Calculated properties

gas-phase dissociative ionization e⁻ + MoPhCl5 → MoCl5 + Ph⁺ + 2 e⁻ | r2SCAN-D4//ωB97X-D3(BJ) (remark: not checked against measurements) | 0 K thermochemical threshold energy: 9.05 eV